compound & space group & system & method & remark & a$_{iso}$(¹¹⁹Sn) [MHz] & anisotropic ¹¹⁹Sn hyperfine coupling constant b (A∥ = a + 2b) [MHz] \\
\hline
rutile stannic oxide & - & Cd substitutional on Sn, charge +1, spin 3/2, about C1 symmetry, nucleus: Sn with 6 O at 2.01 to 2.11 Å, 2.11 Å from the atom with the most spin, mean of 2 alike & DD-PBE0 on HSE06 geometries & the isotropic part lacks core polarization & 84.8 & 1.69 \\
alpha-quartz SiO2 & P3221 & Al on Si's site next to Sn on Si's site, charge 0, spin 1/2, about C1 symmetry, nucleus: Sn with 4 O at 1.89 to 1.98 Å, part of the defect, 1.98 Å from the atom with the most spin & PBEsol on HSE06 geometries & HSE06, which gave the structure, may spread the hole too far; the isotropic part lacks core polarization & 272 & 5.64 \\